Computed values

cyclo[C(CH$_{2}$CH$_{3}$)(SiCl$_{3}$)CHCHCHCH] adsorbed on the Ni-terminated (100) surface of δ-Ni$_{2}$Si (lattice axes b < a < c) | r²SCAN+rVV10//rev-vdW-DF2 (remark: the same calculation in rev-vdW-DF2 missed its lab check on binding energies) | harmonic free energy of adsorption at 10 Pa (200 °C): -0.78 eV | harmonic free energy of adsorption at 10 Pa (300 °C): -0.46 eV | harmonic free energy of adsorption at 10 Pa (400 °C): -0.15 eV
amorphous InGaZnO4 of low density (4.75 g/cm³), O atom (bonded to 1 In, 1 Ga and 1 Zn at 1.85 to 2.19 Å), defect-free, quenched sample 4 | LAK on r²SCAN geometries (remark: such values missed their lab check; a learned potential made the glass) | quadrupole coupling C_Q of ¹⁷O: 5.04 MHz
hexagonal La2O3 (space group P-3m1), interstitial O next to interstitial O, in its lowest form at each charge | HSE06 hybrid DFT (remark: not checked against measurements) | change in formation energy at a hydrostatic volume change of -1.5% (charge -4, Fermi level at the valence band top): 352 meV | change in formation energy at a hydrostatic volume change of +1.5% (charge -4, Fermi level at the valence band top): -362 meV | change in formation energy at -2% biaxial strain in the (001) plane (charge -4, Fermi level at the valence band top): 421 meV | change in formation energy at +2% biaxial strain in the (001) plane (charge -4, Fermi level at the valence band top): -874 meV | change in formation energy at -1% strain under uniaxial stress along [100] in the most favourable orientation (charge -4, Fermi level at the valence band top): -168 meV | change in formation energy at +1% strain under uniaxial stress along [100] in the most favourable orientation (charge -4, Fermi level at the valence band top): -154 meV
outward H diffusion at Rh(110), 1.6 H/nm², most stable site at depth 2.15–4.3 Å → most stable subsurface site at depth ≤ 2.15 Å, no tunneling correction | BEEF-vdW + harmonic transition-state theory on rescaled rev-vdW-DF2 geometries and vibrations | log10 of the rate constant in s⁻¹ (200 °C): 8.4 | log10 of the rate constant in s⁻¹ (300 °C): 9.1 | log10 of the rate constant in s⁻¹ (400 °C): 9.7
gas-phase electron–PCl$_{5}$ collision process yielding the PCl$_{4}$⁺ fragment ion, a neutral Cl atom and 2 free electrons | ωB97M-V//ωB97X-D3(BJ) (remark: not checked against measurements) | thermochemical threshold energy at 0 K: 9.22 eV
gaseous AlHBr⁺, singlet, cation of: bromohydridoaluminium | ωB97X-D3(BJ) | harmonic wavenumber (mode 1 of 4 in ascending order): 402 cm-1 | harmonic wavenumber (mode 2 of 4 in ascending order): 405 cm-1 | harmonic wavenumber (mode 3 of 4 in ascending order): 522 cm-1 | harmonic wavenumber (mode 4 of 4 in ascending order): 2109 cm-1
gaseous SrCl2, name: strontium dichloride | ωB97X-D3(BJ) | harmonic wavenumber (mode 1 of 3 in ascending order): 24 cm-1 | harmonic wavenumber (mode 2 of 3 in ascending order): 282 cm-1 | harmonic wavenumber (mode 3 of 3 in ascending order): 331 cm-1
self-trapped holes (a peroxide at charge +2) in amorphous In-Zn oxide (In:Zn = 5:1), charge +2, as a peroxide ion, with O bonded to Zn at 1.97 Å, In at 2.21 Å, In at 2.54 Å, and O bonded to In at 2.13 Å, In at 2.18 Å | r2SCAN meta-GGA (remark: a learned potential made the glass; the holes would rather be in the valence band) | O-O bond length: 1.479 Å | highest harmonic wavenumber of the defect's atoms, with the host held: 892 cm-1 | mean Bader charge of that O: -0.71 e